Calculated properties

## orthorhombic ScCoH3 (Cmcm), (100) surface plane, film thickness 5.2 Å
GGA-PBEsol results
DOS within ~0.2 eV of EF: 0.372 states/eV per atom
spin polarization near the Fermi level: 9.79 %
maximum spin magnetic moment on a single atom: 0.881 μ_B

## hexagonal TiPd2In (P63/mmc)
BEEF-vdW results
DOS within ~0.2 eV of EF: 0.452 states/eV per atom

## monoclinic Ta2Nb9 (C2/m), (001) surface plane, film thickness 12.4 Å
GGA-PBEsol results
DOS within ~0.2 eV of EF: 1.278 states/eV per atom

## Ti4AgZn, (110)-oriented film, ca. 8 Å thick
GGA-PBEsol results
DOS within ~0.2 eV of EF: 1.602 states/eV per atom

## CoAg2Al2 (R3m), (11-20) surface, 5.6 Å film
GGA-PBEsol results
DOS within ~0.2 eV of EF: 0.654 states/eV per atom
spin polarization near the Fermi level: -39.14 %
maximum spin magnetic moment on a single atom: 1.493 μ_B

## tetragonal Ta2NbAl2 (P4/mbm)
TM results
DOS within ~0.2 eV of EF: 0.338 states/eV per atom

## HfSi2, (0001)-oriented film, roughly 11 Å in thickness, outermost Hf sites occupied by Nb
r²SCAN results
DOS within ~0.2 eV of EF: 0.569 states/eV per atom

## tetragonal TaCoNi (I4mm)
r²SCAN results
DOS within ~0.2 eV of EF: 0.802 states/eV per atom
⟨vF⟩: 2.217 10⁵ m/s
spin polarization near the Fermi level: -47.73 %
maximum spin magnetic moment on a single atom: 1.116 μ_B